formula & symmetry & case & theory & remark & result \\
\hline
Ti2InGa & P4/mmm & (110) surface, 6.1 Å film & r2SCAN+D3(BJ) & - & calculated band gap E$_{g}$ 0.00 eV \\
(010) Sc$_{2}$MnFeCGe$_{2}$ surface & Cm & 7.3 Å film & DFT-PBEsol & - & specific surface energy 2.23 J/m² \\
Nb$_{2}$MoVS$_{8}$ & P$\bar{6}$m2 & Sb$_{\mathrm{S}}$ center (site 1 of 4), 3.12% Sb & DFT (LDA) & - & electronic density of states near the Fermi level (within about 0.4 eV) 0.510 states/eV per atom; spin polarization near the Fermi level -5.42 %; net spin magnetic moment per cell 2.94 Bohr magnetons; max. atomic spin moment m$_{s}$ 0.700 Bohr magnetons \\
AuCu3Al2 & I41/amd & - & BLYP & - & electronic density of states near the Fermi level (within about 0.4 eV) 0.224 states/eV per atom \\
V2AlC MAX phase & P63/mmc & Br substituting for C, 1 in 8 & r2SCAN+SOC & - & substitution energy 5.94 eV \\
(100) CaPt$_{2}$Ga$_{2}$ surface & I4/mmm & 6.1 Å film & DFT-r2SCAN & - & average nearest-neighbor distance ⟨d$_{NN}$⟩ 2.612 angstrom; film thickness (nucleus to nucleus) 4.109 angstrom; minimum distance between any two atoms 2.475 angstrom \\
(001) Au$_{5}$Ag$_{2}$In$_{3}$ surface & C2/c & 7.7 Å film & HISS & doubtful: it includes the strain energy of another functional's geometry & specific surface energy 0.80 J/m² \\
TiAu$_{4}$Zn$_{3}$ & P4/mmm & Cd$_{\mathrm{Au}}$ center, 1 in 16 & DFT-r2SCAN & - & a-axis length 4.382 angstrom; cell length c 6.705 angstrom; average distance from the dopant site to its 8 nearest neighbors 2.855 angstrom; relative variation of the volume per atom 0.603 % \\
Cd$_{5}$ZnS$_{3}$Se$_{3}$ & P3m1 & v$_{\mathrm{Cd}}$ (q = 0) center (site 1 of 5), 36-atom cell, from the pure elements & DFT-r2SCAN & - & ΔE$_{f}$ 4.15 eV \\
NaLiZnTe$_{2}$ & P3m1 & - & DFT-r2SCAN & - & formation enthalpy -0.92 eV/atom \\
CoI$_{3}$ & C2/m & atomically thin sheet, 1 layer & DFT-HSE06 & doubtful & electron effective mass 8.21 m0 \\
(010) Y$_{3}$Sc$_{2}$InN$_{6}$ surface & Cmmm & 7.1 Å film & DFT-HSE06 & - & average nearest-neighbor distance ⟨d$_{NN}$⟩ 2.262 angstrom; film thickness (nucleus to nucleus) 4.784 angstrom; minimum distance between any two atoms 2.165 angstrom \\
GaAl$_{7}$Sb$_{8}$ & P3m1 & Ti$_{\mathrm{Al}}$ center (site 3 of 7), 1 in 21 & DFT (LDA) & doubtful: it includes the strain energy of another functional's geometry & substitution energy 1.36 eV \\
Hf$_{2}$ZrS$_{2}$Se$_{4}$ & - & v$_{\mathrm{Hf}}$ (q = 0) center in a sheet, 27-atom cell & DFT-r2SCAN & - & out-of-plane distance between the outermost atoms 3.575 angstrom \\
Sc$_{8}$TaSbS$_{4}$ & Amm2 & - & PET-MAD-S 1.6 (machine-learned potential) & - & Debye temperature from elastic constants 373.4 K \\
TiNb$_{2}$Sb & P4$_{2}$/mmc & v$_{\mathrm{Nb}}$ (q = 0) center, 32-atom cell & HSE12 & - & electronic density of states near the Fermi level (within about 0.4 eV) 0.654 states/eV per atom \\